First-principles data

| crystal | system | functional | remark | electronic reaction energy [eV] | reaction free energy with each gas at 1 bar (200 °C) [eV] | reaction free energy with each gas at 1 bar (300 °C) [eV] | reaction free energy with each gas at 1 bar (400 °C) [eV] |
|---|---|---|---|---|---|---|---|
| the reaction Mo(N(CH3)2)4(g) + 17/6 AlH3(N(CH3)3)(g) → Mo(s) + 17/6 AlH2(N(CH3)2)(g) + 17/6 N(CH3)3(g) + HN(CH3)2(g) + 3/4 H2(g) + 1/12 N2(g) + 1/3 CH4(g) | - | rev-vdW-DF2 | this method missed its lab check, putting depositions too far uphill | -0.39 | -3.32 | -3.90 | -4.47 |
| the reaction Co(Me-amd)2(g) + 7/4 BH3(g) → Co(s) + 7/4 BH2N(C(CH3)(NCH3))(CH3)(g) + 1/4 N2(g) + CH4(g) | Me-amd: N,N'-dimethylacetamidinate | r²SCAN+rVV10//rev-vdW-DF2 | this method missed its lab check, putting depositions too far uphill | -4.73 | -4.53 | -4.52 | -4.51 |
| the reaction Cu(P(CH3)3)(acac)(g) + 3 Al(CH3)3(g) → CuAl2(s) + Al(acac)(CH3)2(g) + P(CH3)3(g) + 7 CH3(g) | acac: acetylacetonate | optB88-vdW//rev-vdW-DF2 | this method missed its lab check, putting depositions too far uphill | 9.73 | 6.15 | 5.53 | 4.92 |
| the reaction W((CH3)3CN)2(N(CH3)2)2(g) + 2 NH3(g) → W(s) + 3 HN(CH3)2(g) + 3 CH3NCH2(g) | - | optB88-vdW//rev-vdW-DF2 | this method missed its lab check, putting depositions too far uphill | 5.10 | 2.43 | 1.93 | 1.44 |
| reaction Ti(CH3)2Cp2(g) + 2 SiHCl3(g) + 18 H2(g) → TiSi2(s) + 12 CH4(g) + 6 HCl(g) | - | RPBE//rev-vdW-DF2 | this method missed its lab check, putting depositions too far uphill | -10.61 | -7.31 | -7.11 | -6.86 |
| reaction Ni(iPr-dad)2(g) + 12 H2O2(g) → Ni(s) + 12 CO2(g) + 4 HCN(g) + 26 H2(g) | iPr-dad: 1,4-diisopropyl-1,4-diazabutadiene | optB88-vdW//rev-vdW-DF2 | this method missed its lab check, putting depositions too far uphill | -21.30 | -44.25 | -47.90 | -51.59 |